{"formula": "Sr2GaTaO6", "sg": "I4/m", "xc": "GW (G₀W₀@r2SCAN)", "calculated band gap [eV]": 6.32}
{"formula": "Tl2BeSnTe4", "sg": "No. 121", "xc": "hybrid DFT (HSE06)", "calculated band gap [eV]": 0.95}
{"formula": "SrGa2I6", "sg": "No. 146", "xc": "r2SCAN+rVV10", "calculated band gap [eV]": 2.86}
{"formula": "Cs5Ti2S6", "sg": "C2/c", "xc": "r2SCAN+rVV10", "calculated band gap [eV]": 1.16}
{"formula": "Sc3Nb2C4", "sg": "C2/m", "xc": "DFT (r2SCAN)", "calculated band gap [eV]": 0.00}
{"formula": "Ti5Al3", "sg": "Cmmm", "xc": "DFT (r2SCAN)", "calculated band gap [eV]": 0.00}
{"formula": "C6H8FeN4O3", "sg": "No. 2", "xc": "r2SCAN+rVV10", "calculated band gap [eV]": 2.20}
{"formula": "RbAlTe2", "sg": "No. 140", "xc": "hybrid DFT (HSE06)", "calculated band gap [eV]": 2.57}
{"formula": "NaGaH3BP2O10", "sg": "No. 15", "xc": "hybrid DFT (HSE06)", "calculated band gap [eV]": 7.31}
{"formula": "CaMgOS", "sg": "No. 29", "xc": "hybrid DFT (HSE06)", "calculated band gap [eV]": 4.12}
{"formula": "Ce6MnSi2S14", "sg": "No. 143", "xc": "hybrid DFT (HSE06)", "calculated band gap [eV]": 2.30}
{"formula": "K6AuCl5", "sg": "No. 12", "xc": "hybrid DFT (HSE06)", "calculated band gap [eV]": 4.78}
{"formula": "CsTl2AcBr6", "sg": "No. 146", "xc": "hybrid DFT (HSE06)", "calculated band gap [eV]": 4.60}
{"formula": "manganese gallium oxide", "sg": "No. 82", "xc": "hybrid DFT (HSE06)", "calculated band gap [eV]": 2.98}
{"formula": "MoPdP2", "sg": "No. 194", "xc": "hybrid DFT (HSE06)", "calculated band gap [eV]": 0.00}
{"formula": "Ca3InSb3", "sg": "No. 62", "xc": "r2SCAN+rVV10", "calculated band gap [eV]": 0.43}